rev-vdW-DF2 run on Au_3 supported on β-Si3N4 (10-10) with 4.5 NH2 per nm² and 4.5 NH per nm², without surface reaction (remark: the same calculation in r2SCAN+rVV10 missed its lab check; may include a change of the surface itself) finished: energy change on going from the flat-lying to the heaped or upright form = 0.70 eV
r2SCAN+rVV10 run on a 3-atom Zn cluster on bare InP(110), unreacted with the surface (remark: this method missed its lab check; may include a change of the surface itself) finished: energy change on going from the flat-lying to the heaped or upright form = 0.70 eV
GGA-PBEsol run on Mn5 cluster adsorbed on the bare theta-TaN(0001) surface with Ta termination, without surface reaction (remark: the same calculation in r2SCAN+rVV10 missed its lab check; a larger cell may hold a lower, longer shape; the heaped form may be barely stable, or a saddle) finished: energy change on going from the flat-lying to the heaped or upright form = 1.54 eV
r2SCAN+rVV10 run on a 6-atom Mn cluster on monolayer MoTe2, unreacted with the surface (remark: this method missed its lab check; rests on an intact structure that is metastable against reacting with the surface; its magnetic state differs between methods) finished: energy change on going from the flat-lying to the heaped or upright form = -0.30 eV
r2SCAN+rVV10 in VASP run on Ni_4/Si(100)-p(2×2), clean, asymmetric dimers, without surface reaction (remark: this method missed its lab check; an atom lies within the surface; may include a change of the surface itself; the lowest form lies wholly beneath the top layer; rests on an intact structure that is metastable against reacting with the surface; the flat form may be barely stable, or a saddle; the flat form isn't level) finished: energy change on going from the flat-lying to the heaped or upright form = 1.73 eV
rev-vdW-DF2 run on cluster of 4 Ni atoms on a single layer of 1T-PtSe2, without surface reaction (remark: the same calculation in r2SCAN+rVV10 missed its lab check; rests on an intact structure that is metastable against reacting with the surface) finished: energy change on going from the flat-lying to the heaped or upright form = -0.03 eV
GGA-PBEsol run on 6-atom Zn cluster on the bare MgO(100) surface, without surface reaction (remark: the same calculation in r2SCAN+rVV10 missed its lab check; a larger cell may hold a lower, longer shape; the flat form isn't level) finished: energy change on going from the flat-lying to the heaped or upright form = -0.09 eV
GGA-PBEsol run on Fe_2 on monolayer h-BN, without surface reaction (remark: the same calculation in r2SCAN+rVV10 missed its lab check) finished: energy change on going from the flat-lying to the heaped or upright form = 0.05 eV
RPBE run on 6-atom W cluster on the bare RuAl(110) surface, without surface reaction (remark: the same calculation in r2SCAN+rVV10 missed its lab check) finished: energy change on going from the flat-lying to the heaped or upright form = -0.16 eV
GGA-PBEsol run on supported cluster of 4 indium atoms on bare β-Mo2N(001), without surface reaction (remark: the same calculation in r2SCAN+rVV10 missed its lab check) finished: energy change on going from the flat-lying to the heaped or upright form = 0.71 eV
r2SCAN+rVV10 run on 6-atom Bi cluster on the bare RuO2(110) surface, without surface reaction (remark: this method missed its lab check; a larger cell may hold a lower, longer shape; the slab's magnetism may be an artefact) finished: energy change on going from the flat-lying to the heaped or upright form = 0.85 eV
r2SCAN+rVV10 run on 6-atom rhenium cluster on the bare (110) surface of rutile TiO2, without surface reaction (remark: this method missed its lab check; depends on the slab's thickness) finished: energy change on going from the flat-lying to the heaped or upright form = -2.08 eV
r2SCAN+rVV10 run on a 3-atom Ru cluster on TiN(111), with a full layer of NH in the places of the next N, unreacted with the surface (remark: this method missed its lab check; a much lower form counts as reacted only by a slightly stretched bond; rests on an intact structure that is metastable against reacting with the surface; an idealized termination; the flat form isn't level) finished: energy change on going from the flat-lying to the heaped or upright form = -0.70 eV
GGA-PBEsol run on a 5-atom Sb cluster on monolayer MoSe2, unreacted with the surface (remark: the same calculation in r2SCAN+rVV10 missed its lab check) finished: energy change on going from the flat-lying to the heaped or upright form = -1.03 eV
rev-vdW-DF2 run on a 6-atom Au cluster on hydroxylated monoclinic HfO2(-111), with 2.3 terminal OH and 2.3 bridging OH per nm², unreacted with the surface (remark: the same calculation in r2SCAN+rVV10 missed its lab check; rests on an intact structure that is metastable against reacting with the surface; the flat form isn't level) finished: energy change on going from the flat-lying to the heaped or upright form = 0.02 eV
r2SCAN+rVV10 run on a 6-atom Mg cluster on bare tetragonal W2N(001), of the β-Mo2N type, unreacted with the surface (remark: this method missed its lab check; a larger cell may hold a lower, longer shape; the program warned about an electronic state; the slab's magnetism may be an artefact; the surface is metastable, as it has a lower form) finished: energy change on going from the flat-lying to the heaped or upright form = 1.47 eV
GGA-PBEsol run on 6-atom Sn cluster on the bare TaC(100) surface, without surface reaction (remark: the same calculation in r2SCAN+rVV10 missed its lab check; a larger cell may hold a lower, longer shape) finished: energy change on going from the flat-lying to the heaped or upright form = 0.65 eV
GGA-PBEsol run on 5-atom Zn cluster on a free-standing MoS2 monolayer with 1/16 of the top-layer S atoms removed, without surface reaction (remark: the same calculation in r2SCAN+rVV10 missed its lab check; the flat form isn't level) finished: energy change on going from the flat-lying to the heaped or upright form = -0.47 eV
HSE06+D3(BJ)//r2SCAN+rVV10 run on cluster of 2 Sn atoms on a single layer of 1T-SnS2, without surface reaction (remark: the same calculation in r2SCAN+rVV10 missed its lab check) finished: energy change on going from the flat-lying to the heaped or upright form = 1.26 eV
RPBE run on 3-atom Al cluster on the bare TiC(100) surface, without surface reaction (remark: the same calculation in r2SCAN+rVV10 missed its lab check) finished: energy change on going from the flat-lying to the heaped or upright form = 0.53 eV
GGA-PBEsol run on Re cluster with 5 atoms on Mo(110), without surface reaction (remark: the same calculation in r2SCAN+rVV10 missed its lab check) finished: energy change on going from the flat-lying to the heaped or upright form = 0.81 eV
r2SCAN+rVV10 run on a 6-atom Rh cluster on bare monoclinic WO3(001), unreacted with the surface (remark: this method missed its lab check; may include a change of the surface itself; the flat form isn't level) finished: energy change on going from the flat-lying to the heaped or upright form = -2.31 eV
r2SCAN+rVV10 run on tungsten cluster (n = 5) on a graphene support, without surface reaction (remark: this method missed its lab check; the flat form isn't level) finished: energy change on going from the flat-lying to the heaped or upright form = -2.93 eV
GGA-PBEsol run on Zn cluster with 4 atoms on Cu(111), without surface reaction (remark: the same calculation in r2SCAN+rVV10 missed its lab check; a larger cell may hold a lower, longer shape) finished: energy change on going from the flat-lying to the heaped or upright form = 0.36 eV